Simulation summary

Within HSE06 hybrid DFT, Ag3BiSe4 in C2/m is found to have a D(E) averaged from about 0.2 eV below to about 0.2 eV above E_F of 0.272 states/eV per atom.
Within r2SCAN+D3(BJ)+SOC, Hg₂ZnSeTe₂ in No. 44 (-3.6% strain along the [100] axis, no transverse cell relaxation) is found to have an E_strained − E_unstrained of 9.793 meV atom⁻¹ and a uniaxial normal stress (compression negative) of -2.949 GPa.
Mo₃PdSe₈ in No. 148 was studied in GGA-PBEsol, where its mean atomic volume equals 19 Å^3/atom.
LaAg₄In in No. 216 was studied in GGA-PBEsol (remark: doubtful: the gap is so narrow that the bands may be crossed or inverted), where its calculated electronic band gap equals 0.1 eV.
RbKCd₂Cl₄Br₂ in No. 139 was studied in DFT-LDA, where its hole effective mass (harmonic mean over directions) equals 0.450 mₑ, its G_VRH equals 15.01 GPa, its Young's modulus (Voigt–Reuss–Hill average) equals 39.67 GPa, its highest zone-center phonon frequency of the computed cell equals 287.6 cm⁻¹, its polycrystalline Poisson's ratio ν (Hill average) equals 0.322 and its longitudinal wave speed c_L in a polycrystal equals 3.864 km s⁻¹.
β-cristobalite SiO₂ in No. 122 (+4.5% biaxial strain in (110), no Poisson relaxation) was studied in non-SCC DFTB (tight binding), where its E_strained − E_unstrained equals 18.21 meV atom⁻¹ and its average in-plane normal stress (+ tensile, − compressive) equals 4.370 GPa.
NaAlPH in No. 186 (7.5 GPa) was studied in AK13, where its average ε_∞ equals 4.617, its zero-frequency electronic refractive index (directional average) equals 2.149 and its double refraction (n_e − n_o) equals -0.402.
Within PET-OMat-S (machine-learned potential), CsBiIn₂Br₆ in No. 146 is found to have a mean atomic volume of 44 Å^3/atom.